Calculations on interstitial Fe next to interstitial H in diamond cubic Si (Fd-3m) (charge +2, spin 3/2, about Cs symmetry, nucleus: Si with 4 Si at 2.35 to 2.39 Å and 1 Fe at 2.81 Å, 2.81 Å from the atom with the most spin) with PBEsol on HSE06 geometries (remark: the isotropic part lacks core polarization) yield an A_iso(²⁹Si) of -4.50 MHz and an anisotropic part b of the silicon-29 hyperfine interaction (where A∥ = a + 2b) of 0.63 MHz.

With HSE06, we obtain for a Zn vacancy with extra H near the interface of a-Al2O3 deposited on a-InGaZn4O7 (2.4 Å into the amorphous InGaZn4O7 from interface 1) (remark: one site in one model; this method missed its lab check) a trap energy ET − EV for the +1/-1 transition, with respect to the a-InGaZn4O7 valence band of 1.05 eV.

Calculations on the reaction CCCHCC* → CCCCC* + H* on Al/Co-terminated CoAl(110) with rev-vdW-DF2 (remark: not checked against measurements) yield a reaction energy E_rxn, non-interacting separate adsorbates of 0.65 eV.

Calculations on a nitrogen–gallium divacancy in GaN (charge +2, spin 1, about Cs symmetry, nucleus: Ga with 4 N at 1.89 to 1.98 Å, 3.29 Å from the atom with the most spin, mean of 2 alike) with HSE06 (remark: the isotropic part lacks core polarization) yield a ⁶⁹Ga isotropic hyperfine coupling of -10.4 MHz and a dipolar hyperfine coupling T(⁶⁹Ga) (A∥ = A_iso + 2T) of 0.30 MHz.

With RPBE//rev-vdW-DF2, we obtain for scission of SiCH2CHCH2* into CH2CHCH2* and Si* on an Si-terminated NiSi2(111) surface (remark: not checked against measurements) a reaction energy E_rxn, non-interacting separate adsorbates of -0.12 eV.

With r2SCAN+rVV10, we obtain for tetrakis(dimethylamido)titanium adsorbed on clean Mo(110) (1.12 nm² cell) a shortest distance from the molecule's Ti to the surface's Mo of 2.85 Å, a shortest distance from the molecule's N to the surface's Mo of 2.23 Å, a maximum Ti-N bond strain in the molecule on adsorption of 11 % and a Bader net charge of the adsorbate of -0.58 e.

With r2SCAN with HSE06 band edges + a polaron self-interaction correction, we obtain for a Sb substitutional on Ta in LiNbO3-type TaLiO3 (remark: the host's gap is unsure) a charge-state transition level (+/0) referenced to the VBM of 0.95 eV and a charge-state transition level (+/0) under the CBM of 4.49 eV.

Calculations on a Ti substitutional on Al neighboring a C substitutional on N in AlN (in its lowest form at each charge) with HSE06 (remark: its two charges lie on unlike sites or axes; not checked against measurements) yield a (0/-1) charge transition level above the VBM at -1.5% hydrostatic volume change of 4.749 eV, a (0/-1) charge transition level above the VBM at +1.5% hydrostatic volume change of 4.630 eV, a thermodynamic transition level ε(0/-1) relative to the valence band maximum under -2% biaxial strain in the (001) plane of 4.918 eV, a thermodynamic transition level ε(0/-1) relative to the valence band maximum under +2% biaxial strain in the (001) plane of 4.406 eV, an ε(0/-1) − E_VBM for the lowest-energy orientation under [100] uniaxial stress at -1% strain of 4.730 eV and an ε(0/-1) − E_VBM for the lowest-energy orientation under [100] uniaxial stress at +1% strain of 4.625 eV.